bixbyite In2O3 in Ia-3, interstitial F next to interstitial F, charge -1, spin 1/2, about C1 symmetry by HSE06 → combined contribution of all fluorine atoms to the net spin magnetisation 0.06 electrons, combined contribution of all indium atoms to the net spin magnetisation -0.02 electrons, combined contribution of all oxygen atoms to the net spin magnetisation 0.96 electrons